Q: What does PBE give for SiPdGe (P4/nmm, No. 129)?
A: The density of states within about 0.2 eV of the Fermi energy is 0.460 states/eV per atom, the directionally averaged bare plasma frequency is 7.518 eV, the Drude ħω_p (ab-plane component) is 7.430 eV, the c-axis Drude plasma frequency is 7.691 eV, the directionally averaged resistivity–mean free path product is 8.152 10⁻¹⁶ Ω m² and the basal-plane resistivity scaling figure of merit (ρ0λ) is 8.436 10⁻¹⁶ Ω m².

Q: What does PBE give for InLiO (P4/mmm, No. 123) (remark: doubtful)?
A: The density of states within about 0.2 eV of the Fermi energy is 0.164 states/eV per atom.

Q: What does optB88-vdW give for SrMgVO4 (I4mm, No. 107) (at 10 GPa)?
A: The density of states within about 0.2 eV of the Fermi energy is 0.303 states/eV per atom, the spin polarisation in the vicinity of the Fermi level is 83.05 % and the maximum site-projected spin moment is 0.744 μB.

Task: estimate the PBE result for 3R-CaSi2 (+2.4% biaxial strain in the (0001) plane, other dimensions held).
Answer: density of states within about 0.2 eV of the Fermi energy 0.237 states/eV per atom, average Fermi velocity 4.125 10⁵ m/s, elastic strain energy 12.66 meV atom⁻¹ and average of the two in-plane principal stresses (tension taken as positive) 3.557 GPa

Task: estimate the LDA result for GeSi4C5 (R3m) (at 10 GPa).
Answer: density of states within about 0.2 eV of the Fermi energy 0.152 states/eV per atom

Task: estimate the PBEsol result for MoPtSi (F-43m, No. 216).
Answer: density of states within about 0.2 eV of the Fermi energy 1.310 states/eV per atom and average Fermi velocity 2.405 10⁵ m/s

Q: What does r2SCAN+rVV10+SOC give for Si4C3Ge (P3m1)?
A: The density of states within about 0.2 eV of the Fermi energy is 0.189 states/eV per atom.

Q: What does PBE give for HfVGe2 (R-3m, No. 166) (on the lattice of HfTiGe2)?
A: The density of states within about 0.2 eV of the Fermi energy is 0.725 states/eV per atom, the average Fermi velocity is 2.273 10⁵ m/s, the spin polarisation in the vicinity of the Fermi level is 52.85 %, the maximum site-projected spin moment is 0.951 μB, the directionally averaged bare plasma frequency is 2.804 eV and the Drude ħω_p (ab-plane component) is 2.788 eV.

Task: estimate the LAK result for PdNiGe4 (R-3m).
Answer: density of states within about 0.2 eV of the Fermi energy 0.346 states/eV per atom

Task: estimate the PBEsol result for ThPt2Ge2 (P4/nmm, No. 129).
Answer: density of states within about 0.2 eV of the Fermi energy 0.393 states/eV per atom

Task: estimate the PBEsol result for Hf2Ti2VN5 (I4/mmm, No. 139) (+1% biaxial strain in the (001) plane).
Answer: density of states within about 0.2 eV of the Fermi energy 0.497 states/eV per atom, elastic strain energy 4.187 meV atom⁻¹ and average of the two in-plane principal stresses (tension taken as positive) 6.651 GPa

Task: estimate the PBEsol result for PdNiIn3 (P3m1, No. 156) (+1.5% uniaxial strain along [11-20]).
Answer: density of states within about 0.2 eV of the Fermi energy 0.311 states/eV per atom, elastic strain energy 1.377 meV atom⁻¹ and tension-positive uniaxial stress 1.600 GPa

Q: What does PBE give for CoAg2Cu2 (R3m, No. 160) (+1.5% biaxial strain in the (0001) plane)?
A: The density of states within about 0.2 eV of the Fermi energy is 0.596 states/eV per atom, the spin polarisation in the vicinity of the Fermi level is -51.43 % and the maximum site-projected spin moment is 1.702 μB.

Task: estimate the PBE result for η2-AlCu (C2/m) (+4.5% uniaxial strain along [001]).
Answer: density of states within about 0.2 eV of the Fermi energy 0.215 states/eV per atom, elastic strain energy 13.46 meV atom⁻¹ and tension-positive uniaxial stress 6.586 GPa

Q: What does PBE give for V3Se4 (C2/m, No. 12) (+1% biaxial strain in the (001) plane)?
A: The density of states within about 0.2 eV of the Fermi energy is 0.434 states/eV per atom, the spin polarisation in the vicinity of the Fermi level is 23.16 % and the maximum site-projected spin moment is 2.291 μB.

Task: estimate the LDA result for ScCu2 (I4/mmm) (at 5 GPa).
Answer: density of states within about 0.2 eV of the Fermi energy 0.382 states/eV per atom and average Fermi velocity 5.043 10⁵ m/s

Q: What does PBEsol give for Li2PtC2 (P-3m1, No. 164) (remark: doubtful)?
A: The density of states within about 0.2 eV of the Fermi energy is 0.023 states/eV per atom.

Q: What does r2SCAN give for RuO2 (P42/mnm, No. 136) (-1.2% biaxial strain in the (001) plane)?
A: The density of states within about 0.2 eV of the Fermi energy is 0.456 states/eV per atom, the elastic strain energy is 4.497 meV atom⁻¹ and the average of the two in-plane principal stresses (tension taken as positive) is -5.644 GPa.

Q: What does r2SCAN+D3(BJ)-ATM+SOC give for InSe (Fm-3m) (on the lattice of InTe)?
A: The density of states within about 0.2 eV of the Fermi energy is 0.588 states/eV per atom, the second-order elastic constant C11 is 2.03 GPa, the second-order elastic constant C12 is 31.11 GPa and the second-order elastic constant C44 is 17.93 GPa.

Q: What does SCAN give for rock salt NbC (Fm-3m, No. 225)?
A: The density of states within about 0.2 eV of the Fermi energy is 0.345 states/eV per atom and the average Fermi velocity is 8.630 10⁵ m/s.

Task: estimate the PBE+D3(BJ) result for Sn3C2Ge (P3m1).
Answer: density of states within about 0.2 eV of the Fermi energy 0.186 states/eV per atom

Q: What does LDA give for Mo?
A: The density of states within about 0.2 eV of the Fermi energy is 0.591 states/eV per atom and the average Fermi velocity is 8.263 10⁵ m/s.

Q: What does PBE+D3(BJ) give for SnSbCl (P3m1, No. 156) (at 4 GPa) (remark: doubtful)?
A: The density of states within about 0.2 eV of the Fermi energy is 0.297 states/eV per atom.

Task: estimate the LDA result for PtNiTe2 (R3m, No. 160).
Answer: density of states within about 0.2 eV of the Fermi energy 0.501 states/eV per atom and average Fermi velocity 7.031 10⁵ m/s

Task: estimate the r2SCAN result for omega-phase Ti.
Answer: density of states within about 0.2 eV of the Fermi energy 0.803 states/eV per atom and average Fermi velocity 2.254 10⁵ m/s

Task: estimate the PBEsol result for Ag2CuTi (P4/mmm, No. 123) (at 16 GPa).
Answer: density of states within about 0.2 eV of the Fermi energy 1.267 states/eV per atom, average Fermi velocity 2.270 10⁵ m/s, spin polarisation in the vicinity of the Fermi level 42.06 % and maximum site-projected spin moment 1.043 μB

Q: What does PBE give for Hf2WMoN4 (C2/m, No. 12) (at 1.5 GPa)?
A: The density of states within about 0.2 eV of the Fermi energy is 0.250 states/eV per atom.

Q: What does PBEsol give for FeCo2Ni (P4/mmm, No. 123)?
A: The density of states within about 0.2 eV of the Fermi energy is 1.137 states/eV per atom, the average Fermi velocity is 2.839 10⁵ m/s, the spin polarisation in the vicinity of the Fermi level is -63.82 % and the maximum site-projected spin moment is 2.372 μB.

Q: What does r2SCAN+SOC give for RuPt (P-6m2, No. 187) (-1.5% biaxial strain in the (11-20) plane)?
A: The density of states within about 0.2 eV of the Fermi energy is 1.226 states/eV per atom and the average Fermi velocity is 3.673 10⁵ m/s.

Q: What does PBE give for MnFe2CoB2 (Cm, No. 8) (+1.6% biaxial strain in the (001) plane, other dimensions held)?
A: The density of states within about 0.2 eV of the Fermi energy is 0.804 states/eV per atom, the spin polarisation in the vicinity of the Fermi level is -16.85 %, the maximum site-projected spin moment is 2.020 μB, the elastic strain energy is 8.157 meV atom⁻¹ and the average of the two in-plane principal stresses (tension taken as positive) is 8.633 GPa.

Task: estimate the PBE result for Cr4ZrVC4 (C2/m).
Answer: density of states within about 0.2 eV of the Fermi energy 0.820 states/eV per atom, spin polarisation in the vicinity of the Fermi level 3.23 % and maximum site-projected spin moment 0.863 μB

Q: What does optB88-vdW give for SnBiF (P3m1)?
A: The density of states within about 0.2 eV of the Fermi energy is 0.651 states/eV per atom.